Calculated properties

Compound	Space group	Case	Functional	Electrical resistivity at 300 K [μΩ-cm]
ordered Hf1.5Ti0.5CN	Cmmm	-	PBEsol	16.1
InCu6Cd	P-6m2	-	r²SCAN	5.6
CdPd5As	P4/mmm	cell parameters taken from Pd5InAs	r²SCAN	8.7
MoVC2	R3m	cell parameters taken from TiMoC2	PBEsol	27.1
SrMgAg2Ga2	P-3m1	-	PBEsol	15.6
ScRu3C	Pm-3m	-	PBEsol	17.6
SnCuMg2	P4/mmm	-	PBEsol	7.7
AlWNb2C2	P63mc	-	PBEsol	53.4